Simulation summary

1. MoSnO₄ in I4₁md, no. 109: SCAN (remark: not the ground state) DOS near EF (about ±0.4 eV) 0.153 states/eV per atom, spin polarization near the Fermi level 99.55 %, maximum local spin moment 1.812 μ_B
2. Al₃RhTa₂ in P6₃/mmc, no. 194: r2SCAN+rVV10 DOS near EF (about ±0.4 eV) 0.530 states/eV per atom
3. Ga₃AlLa₄ in Cm, no. 8: r2SCAN DOS near EF (about ±0.4 eV) 0.911 states/eV per atom, maximum phonon frequency at Γ (simulation cell) 271.0 cm-1
4. AlMg₃B₈ in P6/mmm, no. 191: PBEsol DOS near EF (about ±0.4 eV) 0.194 states/eV per atom, Hill-averaged shear modulus GH 136.0 GPa, VRH Young's modulus 319.4 GPa, stiffness matrix element C11 498.0 GPa, stiffness matrix element C12 64.44 GPa, stiffness matrix element C13 12.41 GPa
5. TiFe2Ga in Fm-3m: LDA DOS near EF (about ±0.4 eV) 0.996 states/eV per atom, spin polarization near the Fermi level -41.04 %, maximum local spin moment 0.507 μ_B
6. Zr₄CO₃ in Pm-3m, no. 221: r2SCAN DOS near EF (about ±0.4 eV) 0.414 states/eV per atom, maximum phonon frequency at Γ (simulation cell) 532.4 cm-1
7. SnCu₁₀Ge in C2/m, no. 12: HSE06 DOS near EF (about ±0.4 eV) 0.220 states/eV per atom
8. Ba3CaAg4Sn4 in C2: BLYP DOS near EF (about ±0.4 eV) 0.356 states/eV per atom
9. VTiB₄ in P6/mmm, no. 191, 1 + 1 superlattice: optB88-vdW DOS near EF (about ±0.4 eV) 0.338 states/eV per atom, direction-averaged Drude plasma frequency 5.408 eV, unscreened plasma energy in the basal plane 5.553 eV, c-axis unscreened plasma energy 5.105 eV, direction-averaged ρλ 9.011 10⁻¹⁶ Ω m², ρλ figure of merit for basal-plane transport 8.390 10⁻¹⁶ Ω m²
10. Sc₃SiSe₂ in Immm, no. 71: mBEEF DOS near EF (about ±0.4 eV) 0.354 states/eV per atom
11. VTi₂C₂Si in P3m1, no. 156: r2SCAN DOS near EF (about ±0.4 eV) 0.341 states/eV per atom
12. V₄SiTe₈ in F-43m, no. 216: PBEsol DOS near EF (about ±0.4 eV) 0.543 states/eV per atom, spin polarization near the Fermi level -22.53 %, Hill-averaged shear modulus GH 39.33 GPa, VRH Young's modulus 97.53 GPa, stiffness matrix element C11 110.0 GPa, stiffness matrix element C12 38.66 GPa